First-principles data

[PBE0] beta-Ga2O3 (C2/m), C on O's site next to Hf on Ga's site (remark: the host may rearrange around C_O–Hf_Ga(+3); the host may rearrange around C_O–Hf_Ga(+2)): (+3/+2) charge transition level above the VBM = 2.29 eV